First-principles data

Within r2SCAN, Cl substituting for C (next to 1 Nb, 4 Ta and 1 Ti) in Ta2Nb3TiC6 (space group Pm) (16.7% Cl) is found to have a density of states within about 0.4 eV of the Fermi level of 0.409 states/eV per atom.
Within r2SCAN, a neutral gallium vacancy defect (10-fold site) in tetragonal Ga5Pd (space group #140) (48-atom cell) is found to have a density of states within about 0.4 eV of the Fermi level of 0.268 states/eV per atom.
Sn substituting for Al (next to 8 Al, 3 Nb and 1 Ta) in TaNbAl6 (space group C2/m) (1 in 18) was studied in r2SCAN, where its density of states within about 0.4 eV of the Fermi level equals 0.168 states/eV per atom.
LTO lanthanum cuprate was studied in LDA+U, where its density of states within about 0.4 eV of the Fermi level equals 0.136 states/eV per atom.
Within LDA, a neutral hafnium vacancy defect (site 3 of 3) in monoclinic ordered Hf0.5Zr0.5N (space group #6) (24-atom cell) is found to have a density of states within about 0.4 eV of the Fermi level of 0.261 states/eV per atom.
hexagonal PtSrSb (space group #187) (under +0.75% of biaxial strain in the (0001) plane (on the ordered crystal's own axes)) was studied in PBE, where its density of states within about 0.4 eV of the Fermi level equals 0.479 states/eV per atom.
orthorhombic WMo2NbSe8 (space group #25) was studied in rVV10, where its density of states within about 0.4 eV of the Fermi level equals 0.368 states/eV per atom and its energy of mixing from NbW3Se8 and NbMo3Se8 in the Pmm2 structure equals -0.504 meV/atom.
An iron substitutional on vanadium (6-fold site) in monoclinic V2SbTeS (space group #11) (25% Fe) was studied in PBE, where its density of states within about 0.4 eV of the Fermi level equals 0.647 states/eV per atom, its spin polarisation near the Fermi level equals -1.96 %, its net spin moment of the cell equals 2.023 μB and its largest spin moment on one atom equals 1.070 μB.
GaAl3N2As2 (space group R3m) was studied in PBEsol, where its density of states within about 0.4 eV of the Fermi level equals 0.163 states/eV per atom.
A tantalum substitutional on titanium in C54 titanium digermanide (8.33% Ta) was studied in PBEsol, where its density of states within about 0.4 eV of the Fermi level equals 0.362 states/eV per atom.
monoclinic GeSi5C5Sn (space group #8) was studied in PBEsol, where its density of states within about 0.4 eV of the Fermi level equals 0.103 states/eV per atom.
Within r²SCAN+SOC, a palladium substitutional on copper in Heusler InCu2La (1 in 16) is found to have a density of states within about 0.4 eV of the Fermi level of 0.432 states/eV per atom.
Within vdW-DF-C09, ZrTi3Si8 (space group Amm2) is found to have a density of states within about 0.4 eV of the Fermi level of 0.291 states/eV per atom.
A tin substitutional on silicon (site 4 of 6) in orthorhombic NiIrSi2 (space group #25) (16.7% Sn) was studied in PBE, where its density of states within about 0.4 eV of the Fermi level equals 0.350 states/eV per atom.
Within r²SCAN+D3(BJ), a neutral niobium interstitial in hexagonal MoW2NbS8 (space group #187) (36-atom cell) is found to have a density of states within about 0.4 eV of the Fermi level of 0.361 states/eV per atom.
trigonal ordered W0.5Mo0.5N (space group #156) was studied in MS2, where its density of states within about 0.4 eV of the Fermi level equals 0.369 states/eV per atom.
An antimony substitutional on niobium (site 1 of 2) in monoclinic ordered Ta0.25Nb0.75Se2 (space group #10) (1 in 6) was studied in PBE, where its density of states within about 0.4 eV of the Fermi level equals 0.525 states/eV per atom.
A neutral hydrogen interstitial defect in trigonal ordered PbGe2.5Si2.5 (space group #156) (36-atom cell) was studied in PBE, where its density of states within about 0.4 eV of the Fermi level equals 0.142 states/eV per atom.
Within PBEsol, Ti2AlN (space group P63/mmc) is found to have a density of states within about 0.4 eV of the Fermi level of 0.441 states/eV per atom.
Within PBE, orthorhombic VZr3N4 (space group #65) is found to have a density of states within about 0.4 eV of the Fermi level of 0.395 states/eV per atom, a spin polarisation near the Fermi level of 9.83 % and a largest spin moment on one atom of 1.261 μB.
As substituting for P (next to 6 Hf and 3 Ru) in HfRuP (space group P31m) (1 in 9) was studied in LAK, where its density of states within about 0.4 eV of the Fermi level equals 0.440 states/eV per atom.
cubic ordered Sr0.25Ca0.75Pb3 (space group #229) was studied in PBEsol (remark: doubtful), where its density of states within about 0.4 eV of the Fermi level equals 0.459 states/eV per atom.
Within PBE, a neutral Ru vacancy (next to 8 Al, 1 Cu and 5 Ru) in RuCuAl2 (space group Amm2) (24-atom cell) is found to have a density of states within about 0.4 eV of the Fermi level of 0.322 states/eV per atom.
A neutral zirconium-on-hafnium antisite defect in tetragonal ordered Hf0.5Zr0.5C (space group #123) (32-atom cell) was studied in PBE, where its density of states within about 0.4 eV of the Fermi level equals 0.150 states/eV per atom.